First-principles data

Calculations on Ga on Si's site next to P on Si's site in 4H-SiC [P63mc] (4H polytype, charge 0, on the Si site with 4 C at 1.89 to 1.90 Å and the Si site with 4 C at 1.88 to 1.89 Å) with DFT (r2SCAN) (remark: such values missed their lab check) yield an initial-state Si 2p BE shift vs. pristine bulk (one atom at 4.1 Å from the defect center, lower-valued of 2 distinct environments there) of -0.22 eV, an average initial-state Si 2p core-level shift (CLS, binding-energy scale) from pristine bulk for 2 atoms in the shell 4.1 Å from the defect center, higher in value of the shell's 2 environments of 0.19 eV and a defect-induced change in the 2p binding energy of one silicon atom 4.5 Å from the center of the defect (initial-state model, relative to the perfect crystal) of -0.22 eV.